DFT results

Within r2SCAN+D3(BJ), Hf₄S₂Se₅Te (space group P3m1) is found to have a volume of 25 Å³/atom.
Cu₃AsTe₄ (space group I-42m) was studied in DFT (PBEsol), where its B0 equals 60 GPa.
magnesium lanthanum copper phosphide (MgLaCuP₂) (space group P3m1) was studied in MVS, where its effective mass of electrons equals 0.55 m_0.
Within DFT-LDA, Zr3SeS5 (space group R3) (+0.5% biaxial strain in the (0001) plane) is found to have a strain energy of 0.562 meV/atom and an average in-plane stress (tensile positive) of 0.832 GPa.
Within r2SCAN meta-GGA, scandium gallium nitride (ScGa₄N₅) (space group I-4m2) (lattice fixed to that of ScAl₄N₅) is found to have a mean nearest-neighbour distance of 1.925 angstrom and a mean distance d_avg of the 4 nearest atoms from the Ga site of 1.915 angstrom.
Within r2SCAN meta-GGA, Sr₂Ru₂NiIrAs₄ (space group C222) (under biaxial strain of -2.4% in the (010) plane) is found to have a mean density of states in a window of roughly ±0.2 eV centred on EF of 0.473 states/eV per atom, a strain energy of 11.51 meV/atom and an average in-plane stress (tensile positive) of -4.058 GPa.
the Ba-Sr-Cu-Ag compound BaSrCuAg (space group F-43m) was studied in DFT (PBEsol), where its elastic constant C44 equals 15.78 GPa, its directionally averaged bare plasma frequency equals 4.394 eV, its direction-averaged ρλ equals 13.42 10⁻¹⁶ Ω m², its Poisson's ratio (Voigt–Reuss–Hill average) equals 0.286, its polycrystalline longitudinal sound velocity equals 2.976 km/s and its isotropic aggregate VS equals 1.629 km/s.
WMoO4 (space group Cmmm) (-0.75% uniaxial strain along [001]) was studied in TPSS, where its mean density of states in a window of roughly ±0.2 eV centred on EF equals 0.282 states/eV per atom.
Within r2SCAN meta-GGA, CsCd₄P₂As (space group P4/mmm) (lattice fixed to that of CsMg₄P₂As) is found to have a lowest zone-center optical phonon frequency (negative if imaginary) of 43.77 cm^-1.
Within optB86b-vdW, Sc₄Zr₂Bi₂ON (space group I4/mmm) is found to have a volume of 18 Å³/atom.
half-Heusler HfPtGe (space group F-43m) (+3.6% uniaxial strain along [001], other dimensions held) was studied in rSCAN, where its strain energy equals 16.25 meV/atom and its uniaxial stress σ (positive in tension) equals 7.308 GPa.
Y2LaInO (space group P4/mmm) (on the lattice of Y2ScInO) was studied in r2SCAN meta-GGA, where its bulk resistivity × MFP, c direction equals 20.12 10⁻¹⁶ Ω m².